Calculated properties

formula  space group  method  CIELAB lightness  colour parameter a*  CIE b*  CIELAB chroma
CeIr₂B₂  No. 70  DFT-r2SCAN  69  1  -6  6
Hf₄AuIn  No. 123  DFT-r2SCAN  79  -2  2  3
ZrPd₆Au  No. 123  DFT-r2SCAN  81  -1  -4  4
Ga2GeBi  I-42d  r²SCAN+rVV10  63  4  -1  4
LaScTe₂  No. 166  r²SCAN+rVV10  46  19  -8  20
La₂Ni₃IrGe₄  No. 99  DFT-r2SCAN  75  0.00  11  11
Hf₆GeSb₂  No. 189  DFT-r2SCAN  82  -6  13  14
Th₄Si₃S  No. 139  DFT-r2SCAN  72  1  0.00  2